When substitutional P on the C site with added H near the SiO2/4H-SiC{0001} interface (3.8 Å deep in 4H-SiC, interface 1, Si-face (0001) 4H-SiC/SiO2) is calculated with HSE06 (remark: one site in one model; the passivant doesn't stay bonded at the defect), the net spin magnetic moment in charge state 0 is 0.00 Bohr magnetons.